Calculated properties

When W at the Si position in 4H-silicon carbide in P63mc (4H structure, k site of the Si sublattice, charge state 0, 2S = 2, n_def = 1e20 cm⁻³) is calculated with PBEsol (partly with r²SCAN force constants) + T-matrix and Boltzmann transport (remark: the same calculation in r2SCAN missed its lab check; leaves out scattering by the defect's spin or reorientation; from a small supercell, whose images affect the defect strongly), the average mass-only phonon-defect scattering rate at 2 THz is 4.2 ns⁻¹, the average mass-only phonon-defect scattering rate at 3 THz is 56 ns⁻¹, the average mass-only phonon-defect scattering rate at 4 THz is 710 ns⁻¹, the average mass-only phonon-defect scattering rate at 6 THz is 110 ns⁻¹, the average mass-only phonon-defect scattering rate at 8 THz is 59 ns⁻¹ and the average mass-only phonon-defect scattering rate at 12 THz is 68 ns⁻¹.